Formula	Case	Method	Remark	Result
2D MoS$_2$ (one monolayer thick) after uptake of 1.4 F atoms per nm²	reaction 1/2 F2(g) → F(surface), in-plane supercell area: 1.40 nm2	rev-vdW-DF2//r2SCAN+rVV10	not checked against measurements	mean reaction energy (from zero up to this coverage) -0.88 eV
adsorption structure of O$_2$ on bare, non-hydroxylated β-Mo$_2$N(001)	coverage 0.69 per nm², reacted: split into 2 × O (on Mo), 1 O-O bond opened	rev-vdW-DF2	the same calculation in r2SCAN+rVV10 missed its lab check; the surface is metastable, as it has a lower form; other products may be lower	reactive adsorption energy from the gas (negative if exothermic) -6.53 eV